With rev-vdW-DF2//r²SCAN+rVV10, we obtain for the reaction PH3(g) + H* → PH2* + H2(g) (exchange with a surface group; the two bonds swap partners) at a surface Si atom that is rebonded to a step on H/Si(001)-(2×1) with rebonded SB-type steps (periodic surface cell, 4.73 nm²) (remark: not checked against measurements) a reactant adsorption energy (negative if bound) of -0.25 eV, a reaction energy from separated reactants to separated products of -0.30 eV, a reaction energy ΔE, separated reactants → adsorbed products (before desorption) of -0.36 eV and an energy needed to release the adsorbed product into the gas phase of 0.06 eV. With RPBE + transition-state theory with r²SCAN vibrations, we obtain for the Cu vacancy on Al-terminated C2/m CuAl(110) (cut: ideal, termination: lowest energy, cell angle β: 125°) (remark: the same calculation in r2SCAN missed its lab check on pure metals' adatoms; its lowest form is Al vacancy plus Al on Cu's site; a lower path may exist; a lower form of the defect may exist; may depend on the cell's size; this ideal face wouldn't be stable in equilibrium; the path runs obliquely to this direction) a log10 of the defect diffusion coefficient along [11̄0] in cm²/s at 300 °C of -12.0. With LAK, we obtain for Ir₃Sn₇ in Im3̄m, No. 229 (r2SCAN-optimized geometry) (remark: its Fermi surface is small, so slight doping could change this greatly) an average carrier speed at the Fermi level of 2.76 ×10⁵ m/s. With ωB97M-V/C-PCM//B3LYP-D4, we obtain for the aqueous cleavage of the Si-O bond of Si(CH(CH3)2)(OH)2-OSiH3 (a cluster model of a low-k film or a silane's monolayer) by HF (3 further explicit waters, etchant at 1 mol/L, associative path) (remark: this method missed its lab check) a Gibbs free energy of the reactant complex relative to the separated reactants at 25 °C of 24.0 kJ mol⁻¹, a Gibbs free energy difference ΔG at 25 °C of transition state 1 (Si-F formation accompanied by H transfer) with respect to the sum of the isolated reactants of 73.5 kJ mol⁻¹, a relative free energy ΔG of the adduct IM1 at 25 °C (separated reactants taken as zero) of 72.3 kJ mol⁻¹, a free energy of intermediate 2 (an adduct) with respect to the isolated reactants at 25 °C of 45.8 kJ mol⁻¹, a Gibbs energy ΔG of the Si–O bond-breaking transition state TS3 at 25 °C referenced to infinitely separated reactants of 45.5 kJ mol⁻¹ and a ΔG(separated reactants → product complex) at 25 °C of 10.5 kJ mol⁻¹. With rev-vdW-DF2, we obtain for Rh_4/ML-MoSe₂ (ML = monolayer) (minimum-energy configuration found, non-reacted with the surface) (remark: the same calculation in r2SCAN+rVV10 missed its lab check; rests on an intact structure that is metastable against reacting with the surface) an E_(N−1) + E_1 − E_N (adsorbed clusters and isolated adatom) of 1.57 eV and an E_2 + E_2 − E_N (adsorbed clusters, N the total number of atoms) of 1.82 eV. With ωB97M-V/SMD//B3LYP-D4, we obtain for the aqueous In(OH)₂(H₂O)-OIn(OH)₂(H₂O) + HBr reaction (In–O cleavage, In₂O₃ cluster model) (3 additional explicit water molecules, 1 M preassociated etchant, incoming ligand binds to the metal first) (remark: this method missed its lab check; includes the metal's uptake of water; the metal may hold too few waters; forms with a further bridge, which can be much lower, were left out) a Gibbs free energy of the reactant complex relative to the separated reactants at 25 °C of -87.9 kJ mol⁻¹, a free energy of the In–Br bond-forming transition state TS1 relative to the isolated reactants at 25 °C of -82.5 kJ mol⁻¹, a Gibbs energy of the In–O cleavage transition state (TS2) at 25 °C measured from the reactants at infinite separation of -87.3 kJ mol⁻¹ and a ΔG(separated reactants → product complex) at 25 °C of -92.1 kJ mol⁻¹. With DFT-r2SCAN, we obtain for a magnesium substitutional on gallium (MgGa) in corundum-type Ga₂O₃ (q = -1) a nearest-neighbor Mg–O distance (3 O atoms) of 2.00 Å, a spring constant along the Mg–O axis for each of the 3 nearest O atoms of 4.7 eV/Å², a Mg–O distance (4th to 6th nearest O atoms) of 2.12 Å and a k_stretch(Mg–O) for the 4th–6th nearest O of 1.3 eV/Å². With ωB97X-D3(BJ), we obtain for gaseous MgF2 (name: magnesium difluoride) a ZPE of 0.110 eV. Calculations on the etch step *AsH + HCl(g) → Cl (on 2 Ga) + *AsH-H (HCl splitting its H-Cl bond) on GaAs(100)-(2×2), ending in As dimers with one H each (1.28 nm² cell) with transition-state theory on r²SCAN+rVV10 (remark: not checked against measurements) yield a log10 of the rate per vacant site in s⁻¹ for barrier crossing from the gas phase, 1 Torr and 25 °C of -5.7, a log10 of the rate per vacant site in s⁻¹ for barrier crossing from the gas phase, 1 Torr and 250 °C of -1.9, a log10 of the rate per vacant site in s⁻¹ for barrier crossing from the gas phase, 1 Torr and 600 °C of 0.2, a log10 of the rate coefficient in s⁻¹ for crossing the activation barrier from the adsorbed state, 25 °C of -1.6, a log10 of the rate coefficient in s⁻¹ for crossing the activation barrier from the adsorbed state, 250 °C of 4.4 and a log10 of the rate coefficient in s⁻¹ for crossing the activation barrier from the adsorbed state, 600 °C of 7.5. With HSE06 on r²SCAN geometries, we obtain for an O atom (bonded to 2 In and 2 Zn; 3.32 Å from the defect) at interstitial H (charge -1; as H on metal; nearest metals Zn at 1.7 Å, Zn at 1.8 Å, Zn at 2.2 Å, Zn at 2.7 Å and Zn at 2.9 Å) in amorphous indium gallium zinc oxide with an atomic ratio of In:Ga:Zn = 1:1:4 (remark: such values missed their lab check; a learned potential made the glass; usually not the lowest form at this charge) a ¹⁷O quadrupole coupling C_Q (eQV_zz/h) of 2.00 MHz. Calculations on Ti on W's site in amorphous W2C (mean over sites) with PBEsol on r²SCAN geometries (remark: not checked against measurements; a learned potential made the glass) yield a ΔE_sub, reference: bulk Ti, bulk W of -1.60 eV. With DFT-r2SCAN, we obtain for polar orthorhombic (Pca21) ZrO2 with Gd on 6.25% of the cation sites and compensating vacancies on 1.56% of the O sites (stress-free, one quasi-random Zr30Gd2O63 cell, single domain, axis 1 the long one and 3 along the polarization as counted from fluorite) (remark: not checked against measurements) a piezoelectric strain constant d33 of -1.1 pm/V, a piezoelectric strain constant d31 of -1.4 pm/V, a piezoelectric strain constant d32 of -3.5 pm/V, a piezoelectric strain constant d15 of -1.2 pm/V, a piezoelectric strain constant d24 of 11.3 pm/V and a d33,f with in-plane substrate clamping, along c of -2.70 pm/V. With scalar-relativistic LDA, we obtain for an isolated neutral Cd–Os atom pair (unrestricted formalism, lowest electronic state obtained) (remark: unlike r2SCAN's) a number of spin-up minus spin-down electrons with the atoms 0.8 Å apart of 0.00, a number of spin-up minus spin-down electrons with the atoms 1.4 Å apart of 0.00, a number of spin-up minus spin-down electrons with the atoms 1.6 Å apart of 0.00, a number of spin-up minus spin-down electrons with the atoms 2 Å apart of 2 and a number of spin-up minus spin-down electrons with the atoms 2.2 Å apart of 2. With scalar-relativistic MP2, we obtain for an isolated pair of neutral Si and Zn atoms (lowest electronic state found, head-on collision, by centre-of-mass energy) (remark: not checked against measurements) an internuclear separation at closest approach for E = 1 eV of 1.814 Å, an internuclear separation at closest approach for E = 3 eV of 1.667 Å, an internuclear separation at closest approach for E = 10 eV of 1.431 Å, an internuclear separation at closest approach for E = 30 eV of 1.169 Å, an internuclear separation at closest approach for E = 100 eV of 0.895 Å and an internuclear separation at closest approach for E = 300 eV of 0.687 Å. With r²SCAN+rVV10, we obtain for the reaction imidazole → C3H3N2* + H* (by C-H scission) on clean Mo(110) surface (simulation cell cross-section 1.12 nm²) (remark: not checked against measurements) an annealed-surface reaction energy, separated reactants to adsorbed products of -3.24 eV. With DFT-HSE06, we obtain for a fluorine–hydrogen defect pair (Fᵢ–Hᵢ) in monoclinic HfO₂ (charge -1, spin 1/2, about C1 symmetry, nucleus: O with 4 Hf at 2.14 to 2.27 Å, 2.15 Å from the atom with the most spin) (remark: this charge is never the stable one) a principal component of A(¹⁷O) with the smallest absolute value of 4.01 MHz, a principal component of A(¹⁷O) with the second-largest magnitude of 5.74 MHz, a ¹⁷O A-tensor eigenvalue of largest magnitude of -14.9 MHz and a core spin-polarisation contribution to A_iso(¹⁷O) of 3.55 MHz. Calculations on the band of the bend of NH bonded to three Ga (12 modes per cell) on GaN(10-10), with one F on each top Ga and one H on each top N (supercell cross-section 1.0 nm²) with rev-vdW-DF2 (remark: not checked against measurements) yield an out-of-plane IR intensity per cell of 8.8 km/mol. Calculations on the nitrogen-on-oxygen substitutional defect in InGaZnO₄ (amorphous, low density, 4.75 g/cm³) (at an O site with original bond lengths of 1.95, 2.00 and 2.05 Å (Zn–O) and 2.06 Å (In–O)) with DFT-HSE06 (remark: a learned potential made the glass; not checked against measurements, and a related check on crystals missed; one site in one model) yield a reaction energy for filling the oxygen vacancy with ½N₂ (charge state 0 → -1, Fermi level at the CBM, negative if favorable) of 0.82 eV and a reaction energy for filling the oxygen vacancy with ½N₂ (charge state +2 → -1, Fermi level at the CBM, negative if favorable) of 0.49 eV. Calculations on the reaction O-[C3H9Si]* + TiBr4 → O-TiBr3* + [C3H9Si]Br at a full inhibitor layer of (dimethylamino)trimethylsilane (bound by SiMe3(NMe2) + H* → SiC3H9* + C2H7N; 0.7 per nm²) on methylated amorphous SiO₂ with 2.8 Si-CH₃/nm² and 1.4 OH/nm² (model of SiOCH) (A = 1.45 nm², P = 10 Pa) with transition-state theory on rev-vdW-DF2//r²SCAN+rVV10 (remark: not checked against measurements; one patch of a glass that a learned potential made; the slab may have a lower form; with estimated vibrations) yield a lg(r_net / s⁻¹) per site, competing pathways excluded, T = 250 °C of -14.2, a lg(r_net / s⁻¹) per site, competing pathways excluded, T = 400 °C of -11.1 and a lg(r_net / s⁻¹) per site, competing pathways excluded, T = 550 °C of -9.0. Calculations on the gas-phase dissociative ionization e⁻ + SiEtF2 → SiF2 + C2H5⁺ + 2 e⁻ with CCSD(T)//ωB97X-D3(BJ) (remark: not checked against measurements) yield a thermodynamic threshold energy at 0 K of 9.69 eV. Calculations on the elementary step Ti(HI)(NH)I₂* → Ti(NH)I₂* + HI* on TiN(100) with mixed N/Ti termination with optB88-vdW//rev-vdW-DF2 (remark: the same calculation in rev-vdW-DF2 missed its lab check; the top lies below the separated reactants or products) yield an activation barrier relative to the adsorbed reactant of 0.03 eV. With r²SCAN-D4//ωB97X-D3(BJ), we obtain for the gas-phase dissociation tBu-dad → (CH3)3CNCHCHNC(CH2)(CH3)2 + H (parent molecule: 1,4-di-tert-butyl-1,4-diazabutadiene) (remark: not checked against measurements) a D_0 of 4.11 eV. Calculations on the complex formation equilibrium [Ce(H₂O)₈]³⁺ + C₂O₄²⁻ ⇄ [Ce(C₂O₄)(H₂O)₆]⁺ + 2 H₂O in aqueous medium (ligand, in any protonation state: oxalate) with r²SCAN-D4/SMD//B3LYP-D4 with 12 explicit outer waters (remark: the same calculation in ωB97M-V/SMD missed its lab check; the method's mean absolute error on like measurements is 1.9 log units; Ce's f orbital was held fixed, which can move it by several kJ/mol) yield a binding constant expressed as log10 K at 25 °C of 6.8. With HSE06 on r²SCAN geometries, we obtain for a Ga atom (neighbours O at 1.81, 1.86, 1.91 and 1.92 Å; nearest metal Ga at 2.78 Å; 2.18 Å from the defect) at an O vacancy (charge +2; the missing O was bonded to 3 Ga; nearest metals Ga at 2.2 Å, Ga at 2.2 Å, Ga at 2.8 Å, Ga at 3.3 Å and Zn at 3.4 Å) in amorphous Ga-Zn oxide (Ga:Zn = 2:1) (remark: such values missed their lab check; a learned potential made the glass; includes a lasting rearrangement of the glass) a quadrupole interaction constant C_Q of the ⁷¹Ga nucleus of 39.9 MHz and a η (EFG) of 0.47.